{"compound": "Si_Hf in an MIM capacitor (monoclinic HfO₂(010) dielectric, Mo(110) electrodes, 5.6 extra O/nm²)", "system": "site in the monoclinic-phase HfO₂ film with 7 O bonds, 3.1 Å from the electrode's outermost plane at interface 1, 9.4×10¹³ cm⁻²", "method": "GGA-PBEsol", "remark": "one site in one model; includes another atom's leaving its site", "electrons donated by the defect to the electrode (Bader)": -0.10, "qB(Si), the net Bader charge [e]": 3.18}
{"compound": "O_i in an a-ZrO₂ stack with TiN(001) electrodes on both sides", "system": "distance to the outermost electrode plane 2.0 Å, interface 2, sheet density 8.6×10¹³ cm⁻²", "method": "r²SCAN", "remark": "one site in one model; the defect moves or rebonds away from this site", "electrons donated by the defect to the electrode (Bader)": -0.21, "minimum bond length at the O atom (O–Ti bond) [Å]": 2.04, "qB(O), the net Bader charge [e]": -1.33}
{"compound": "H-for-O substitution in the TiN(001)/a-SiO₂/TiN(001) stack (excess O: 1.7 nm⁻²)", "system": "distance to the outermost electrode plane 2.0 Å, interface 1, neighbours: 2 Si, 1 Ti, sheet density 8.6×10¹³ cm⁻²", "method": "GGA-PBEsol", "remark": "one site in one model", "electrons donated by the defect to the electrode (Bader)": -0.40, "qB(H), the net Bader charge [e]": -0.68}
{"compound": "interstitial O in an Mo(110)-electroded amorphous SiO₂ stack with an areal O excess of 1.8 nm⁻²", "system": "distance to the outermost electrode plane 1.2 Å, interface 1, sheet density 8.9×10¹³ cm⁻²", "method": "HSE", "remark": "one site in one model", "electrons donated by the defect to the electrode (Bader)": -1.06, "qB(O), the net Bader charge [e]": -1.13}
{"compound": "Nb on Al's site in a stack of amorphous Al2O3 between Mo(110) electrodes", "system": "2.4 Å from the electrode's outer plane at interface 1, at a site bonded to 4 O, 8.9×10¹³ per cm²", "method": "HSE", "remark": "one site in one model; includes another atom's leaving its site", "electrons donated by the defect to the electrode (Bader)": 0.34, "qB(Nb), the net Bader charge [e]": 2.07}
{"compound": "interstitial Cl in a stack of amorphous HfO2 between TiN(001) electrodes with 5.2 more O per nm²", "system": "2.3 Å from the electrode's outer plane at interface 1, 8.6×10¹³ per cm²", "method": "LAK", "remark": "one site in one model; the defect moves or rebonds away from this site", "electrons donated by the defect to the electrode (Bader)": -0.66, "qB(Cl), the net Bader charge [e]": -0.71}
{"compound": "interstitial O in a stack of monoclinic HfO2(001) between TaN(001) electrodes", "system": "2.0 Å from the electrode's outer plane at interface 2, 7.5×10¹³ per cm²", "method": "LAK", "remark": "one site in one model; unstable Bader basins", "electrons donated by the defect to the electrode (Bader)": -0.61, "qB(O), the net Bader charge [e]": -1.36}
{"compound": "substitutional N at the O site in an amorphous SiO₂ stack between Ru(0001) electrodes with 1.1 extra O/nm²", "system": "within the amorphous SiO₂ layer, d = 6.9 Å from the electrode's outermost plane, interface 1, 2 Si neighbours, 10.5×10¹³ cm^-2", "method": "HSE", "remark": "one site in one model; includes a false magnetism of the electrode; a level is partly filled, so the charge isn't a whole one", "electrons donated by the defect to the electrode (Bader)": -0.45, "qB(N), the net Bader charge [e]": -2.17}
{"compound": "H_O point defect in a-HfO₂ sandwiched by Ru(0001) contacts", "system": "distance to the outermost electrode plane 1.0 Å, interface 1, neighbours: 3 Hf, 1 Ru, sheet density 10.5×10¹³ cm⁻²", "method": "LAK", "remark": "one site in one model; the defect moves or rebonds away from this site", "electrons donated by the defect to the electrode (Bader)": 0.62, "qB(H), the net Bader charge [e]": -0.43}
{"compound": "Al on Zr's site in a stack of orthorhombic Hf0.5Zr0.5O2 between TiN(111) electrodes with 5.6 more O per nm²", "system": "3.1 Å from the electrode's outer plane at interface 2, in the orthorhombic Hf0.5Zr0.5O2, at a site bonded to 6 O, 6.3×10¹³ per cm²", "method": "GGA-PBEsol", "remark": "one site in one model", "electrons donated by the defect to the electrode (Bader)": -0.35, "qB(Al), the net Bader charge [e]": 2.51}
{"compound": "O vacancy (V_O) in an MIM stack of amorphous Ta₂O₅ with TiN(001) electrodes, 5.2 more O atoms/nm²", "system": "within the amorphous Ta₂O₅ layer, d = 4.4 Å from the electrode's outermost plane, interface 1, 2 Ta neighbours, 8.6×10¹³ cm^-2", "method": "HSE", "remark": "one site in one model; includes another atom's leaving its site", "electrons donated by the defect to the electrode (Bader)": 0.83, "shortest Ta–Ta interatomic distance across the vacancy [Å]": 5.82}
{"compound": "O vacancy in a stack of monoclinic HfO₂(010) sandwiched between W(110) electrodes", "system": "distance to the outermost electrode plane 1.3 Å, interface 2, neighbours: 1 Hf, 3 W, sheet density 9.4×10¹³ cm⁻²", "method": "LAK", "remark": "one site in one model", "electrons donated by the defect to the electrode (Bader)": 1.01}
{"compound": "interstitial H in a stack of amorphous HfO2 between Ti3AlC(001) electrodes", "system": "0.9 Å from the electrode's outer plane at interface 1, 7.2×10¹³ per cm²", "method": "LAK", "remark": "one site in one model", "electrons donated by the defect to the electrode (Bader)": -0.72, "qB(H), the net Bader charge [e]": -0.85}
{"compound": "H interstitial in an Ru(0001)-electroded amorphous Al₂O₃ stack", "system": "distance to the outermost electrode plane 1.1 Å, interface 1, sheet density 10.5×10¹³ cm⁻²", "method": "r²SCAN", "remark": "one site in one model", "electrons donated by the defect to the electrode (Bader)": -0.27, "minimum bond length at the H atom (H–Ru bond) [Å]": 1.89, "qB(H), the net Bader charge [e]": -0.30}
{"compound": "single missing O atom in a stack of amorphous SiO₂ between two Pt(111) electrodes", "system": "distance to the outermost electrode plane 1.5 Å, interface 1, neighbours: 2 Pt, 1 Si, sheet density 9.9×10¹³ cm⁻²", "method": "LAK", "remark": "one site in one model; run without spin", "electrons donated by the defect to the electrode (Bader)": 1.11}
{"compound": "N_O substitution in the TaN(001)/amorphous Al₂O₃/TaN(001) sandwich", "system": "distance to the outermost electrode plane 2.1 Å, interface 1, neighbours: 2 Al, 1 Ta, sheet density 8.0×10¹³ cm⁻²", "method": "r²SCAN", "remark": "one site in one model", "electrons donated by the defect to the electrode (Bader)": -0.46, "minimum bond length at the N atom (N–Al bond) [Å]": 1.88, "qB(N), the net Bader charge [e]": -2.15}
{"compound": "interstitial N in a stack of monoclinic HfO₂(001) sandwiched between TaC(001) electrodes", "system": "distance to the outermost electrode plane 2.0 Å, interface 1, sheet density 7.5×10¹³ cm⁻²", "method": "LAK", "remark": "one site in one model; the defect moves or rebonds away from this site", "electrons donated by the defect to the electrode (Bader)": -1.32, "qB(N), the net Bader charge [e]": -1.68}
{"compound": "single missing O atom in a stack of amorphous Al₂O₃ between two W(110) electrodes", "system": "distance to the outermost electrode plane 1.4 Å, interface 1, neighbours: 1 Al, 3 W, sheet density 8.8×10¹³ cm⁻²", "method": "HSE", "remark": "one site in one model; unstable Bader basins", "electrons donated by the defect to the electrode (Bader)": 0.98}
{"compound": "O vacancy in TiN(001)/a-Al₂O₃/TiN(001)", "system": "distance to the outermost electrode plane 2.0 Å, interface 2, neighbours: 2 Al, 1 Ti, sheet density 8.6×10¹³ cm⁻²", "method": "r²SCAN", "remark": "one site in one model", "electrons donated by the defect to the electrode (Bader)": 0.41, "minimum Al–Ti separation across the vacancy [Å]": 2.83}
{"compound": "interstitial O in an W(110)-electroded amorphous SiO₂ stack with an areal O excess of 1.8 nm⁻²", "system": "distance to the outermost electrode plane 2.0 Å, interface 2, sheet density 8.8×10¹³ cm⁻²", "method": "GGA-PBEsol", "remark": "one site in one model", "electrons donated by the defect to the electrode (Bader)": -0.31, "qB(O), the net Bader charge [e]": -1.40}
{"compound": "Cl on O's site in a stack of amorphous HfO2 and amorphous SiO2 between TiN(001) electrodes with 1.7 more O per nm²", "system": "2.4 Å off the electrode's outermost plane at interface 1 (with a-HfO₂), site: 2 Hf + 1 Ti, 8.6×10¹³ per cm²", "method": "GGA-PBEsol", "remark": "one site in one model", "electrons donated by the defect to the electrode (Bader)": 0.46, "qB(Cl), the net Bader charge [e]": -0.66}
{"compound": "interstitial N in a stack of monoclinic HfO₂(010) sandwiched between Pt(111) electrodes", "system": "distance to the outermost electrode plane 1.2 Å, interface 1, sheet density 9.4×10¹³ cm⁻²", "method": "LAK", "remark": "one site in one model; run without spin", "electrons donated by the defect to the electrode (Bader)": -0.94, "qB(N), the net Bader charge [e]": -1.09}
{"compound": "F on O's site in a stack of orthorhombic Hf0.5Zr0.5O2 between W(001) electrodes with 6.0 more O per nm²", "system": "distance to the outermost electrode plane 2.4 Å, interface 1, neighbours: 1 W, 2 Zr, sheet density 7.5×10¹³ cm⁻²", "method": "GGA-PBEsol", "remark": "one site in one model", "electrons donated by the defect to the electrode (Bader)": 0.45, "qB(F), the net Bader charge [e]": -0.77}
{"compound": "single missing O atom in a stack of amorphous ZrO₂ between two Pt(111) electrodes", "system": "distance to the outermost electrode plane 2.1 Å, interface 1, neighbours: 1 Pt, 3 Zr, sheet density 9.9×10¹³ cm⁻²", "method": "LAK", "remark": "one site in one model; run without spin", "electrons donated by the defect to the electrode (Bader)": 0.94}